Formula, Space group, Theory, Volume per atom [Å3/atom]
rhombohedral Mg2AgHg3, R-3m, BEEF-vdW, 24.5
tetragonal CaZn4, I4/mmm, PBEsol+D3, 17.4